[HSE06 hybrid DFT] RbKAuAs (Ama2): calculated smallest direct gap = 1.592 eV
[HSE06 hybrid DFT] rhombohedral Cs2 K2 P2 Zn1 (No. 166), (112̄0) biaxial strain, ε = +0.75%: calculated smallest direct gap = 1.851 eV
[HSE06 hybrid DFT] rhombohedral Ga3 O7 P1 (No. 160), constrained to the Al₃PO₇ lattice: calculated smallest direct gap = 6.405 eV
[CAM-B3LYP] tetragonal Cd1 Hg1 S4 Zn2 (No. 111): calculated smallest direct gap = 4.591 eV
[GW (G0W0@r²SCAN)] cubic Mg1 S2 (No. 205), (001) biaxial strain, ε = +2%: calculated smallest direct gap = 4.470 eV
[DD-r²SCANH] Ba3ZrSn2O9 (P-3m1): calculated smallest direct gap = 5.837 eV
[HSE06 hybrid DFT] CsLi2F3 (I4/mmm): calculated smallest direct gap = 9.629 eV
[BEEF-vdW] trigonal O6 Os2 Sr1 (No. 162) (remark: doubtful: the gap is so narrow that the bands may be crossed or inverted): calculated smallest direct gap = 0.127 eV